With r²SCAN with HSE06 band edges, we obtain for $\mathrm{O_{i}}$ in AgBO$_{2}$ in Cc, no. 9 (μ$_{i}$ fixed by the host's decomposition phases) (remark: further charges may be stable) a defect formation energy of the -1 charge state for E$_{F}$ at the valence band edge of 1.47 eV and a defect formation energy of the -2 charge state for E$_{F}$ at the valence band edge of 3.21 eV.

With hybrid DFT (HSE06), we obtain for $\mathrm{Al_{Ge}}$ in GeS$_{2}$ in P4$_{2}$/nmc, no. 137 (remark: further charges may be stable) a trap level E$_{t}$ − E$_{v}$ (0/1-) of 0.54 eV and a trap depth E$_{c}$ − E$_{t}$ (0/1-) of 1.72 eV.

Calculations on the (041) surface of NbNiTe5 in Cmcm (ending in half a plane of Te over Te, NiTe (out of NiTe2), Nb, Te, Te, half a plane of Te and Ni and, on the other side, ending in half a plane of Te over Te (out of NiTe2), Nb, Te, half a plane of Te and Ni) with r²SCAN+rVV10 yield an average surface energy of the two slab faces of 0.32 J/m^2 and a mean tensile surface stress τ (in-plane average) of 0.2 N/m.

With DFT (r2SCAN), we obtain for interstitial Pd diffusion in polar orthorhombic HfO$_{2}$ in Pca2$_{1}$, no. 29 (q=0) a migration barrier height along [0 0 1] of 0.95 eV, an E$_{m}$ in the (0 1 0) plane (upper bound) of 1.13 eV and an upper bound for the barrier height of long-range 3-D migration of 2.29 eV.

With DFT (r2SCAN), we obtain for a random solid solution of Cu$_{2}$SiSe$_{2.25}$S$_{0.75}$ in Cc, no. 9 a formation enthalpy of -0.40 eV atom⁻¹.

With r²SCAN with HSE06 band edges, we obtain for $\mathrm{Li_{Ca}}$ in Ca$_{5}$Si$_{2}$N$_{6}$ in C2/m, no. 12 (Wyckoff position 4h (0, 0.24, 0.5)) (remark: further charges may be stable) a trap level E$_{t}$ − E$_{v}$ (0/1-) of 0.55 eV and a trap depth E$_{c}$ − E$_{t}$ (0/1-) of 3.17 eV.

With r²SCAN+rVV10, we obtain for the Bi$_{2}$Tl(10$\bar{1}$1) surface in P6/mmm, no. 191 (terminated by Bi over Tl) an outward relaxation of surface Bi atoms relative to the slab center of -0.12 Å.

With DFT (r2SCAN), we obtain for a dilute Mo solute in Zr6Co16Si7 in Fm-3m (remark: it replaces Zr) an enthalpy of solution at saturation of 0.25 eV and a volume change of -5.7 Å³ per solute atom.